DFT results

Task: estimate the DFT (LDA) result for Mg3 O4 Zn1 [P6̄m2, No. 187] (+1.5% biaxial strain in the (0001) plane).
Answer: total energy per atom referenced to zero strain 3.931 meV per atom and half-trace of the in-plane stress tensor (compression negative) 3.771 GPa

Task: estimate the DFT-PBEsol result for Al1 As1 O6 Sr2 [Fm3̄m, No. 225] (+1% uniaxial strain along [111]).
Answer: total energy per atom referenced to zero strain 1.131 meV per atom and σ (uniaxial, tension positive) 3.598 GPa

Task: estimate the DFT (r2SCAN) result for tungsten(VI) oxide [P4̄2₁m, No. 113] (-0.75% biaxial strain in the (100) plane) (remark: doubtful: the cells may differ in a second way, such as a distortion that only some of them made, so their differences needn't come from the stated change).
Answer: total energy per atom referenced to zero strain -1.349 meV per atom

Q: What does DFT-PBEsol give for ZnAl2SeTe3 [P1] (-2.25% uniaxial strain along [001], other dimensions held)?
A: The total energy per atom referenced to zero strain is 3.353 meV per atom and the σ (uniaxial, tension positive) is -1.726 GPa.

Q: What does PET-OMat-S (machine-learned potential) give for Co2NiAl3 [C2/m] (-1.5% biaxial strain in the (001) plane)?
A: The total energy per atom referenced to zero strain is 3.866 meV per atom and the half-trace of the in-plane stress tensor (compression negative) is -3.440 GPa.

Q: What does SevenNet-l3i5 (machine-learned potential) give for Mg1 S1 Se4 Zn4 [I4̄m2, No. 119] (+2% uniaxial strain along [001])?
A: The total energy per atom referenced to zero strain is 1.196 meV per atom and the σ (uniaxial, tension positive) is 0.836 GPa.

Q: What does PET-OMat-S+D3(BJ) (machine-learned potential) give for Mg2 O5 Zn3 [I4̄m2, No. 119] (-3% biaxial strain in the (001) plane)?
A: The total energy per atom referenced to zero strain is 7.993 meV per atom and the half-trace of the in-plane stress tensor (compression negative) is -3.669 GPa.

Task: estimate the MACE-MPA-0 (machine-learned potential) result for zinc telluride [F4̄3m, No. 216] (+4.5% shear strain between [001] and [110]).
Answer: total energy per atom referenced to zero strain 5.408 meV per atom and shear component of the stress tensor 1.284 GPa

Task: estimate the PET-MAD-S 1.6 (machine-learned potential) result for tantalum phosphide [I4₁md, No. 109] (-3.6% uniaxial strain along [001], other dimensions held).
Answer: total energy per atom referenced to zero strain 16.61 meV per atom and σ (uniaxial, tension positive) -10.10 GPa

Task: estimate the SevenNet-0 (machine-learned potential) result for PbSnSSe [R3m] (-3% biaxial strain in the (0001) plane, other dimensions held).
Answer: total energy per atom referenced to zero strain 16.23 meV per atom and half-trace of the in-plane stress tensor (compression negative) -3.304 GPa

Task: estimate the PET-OMAD-S (machine-learned potential) result for As3 Ga2 In2 Sb1 [P3m1, No. 156] (+1.6% uniaxial strain along [1-100]).
Answer: total energy per atom referenced to zero strain 1.227 meV per atom and σ (uniaxial, tension positive) 0.920 GPa

Task: estimate the DFT-PBEsol result for monoclinic aluminum niobate (+1% biaxial strain in the (001) plane).
Answer: total energy per atom referenced to zero strain 2.763 meV per atom and half-trace of the in-plane stress tensor (compression negative) 3.702 GPa